## Ti3Mo3Al2C4 (space group P3m1), +1% biaxial strain parallel to (10-10)
DFT-PBE results
mean atomic volume: 12.6 A^3/atom

## Pb2OF5 (space group C2/m)
SevenNet-0 (machine-learned potential) results
mean atomic volume: 17.0 A^3/atom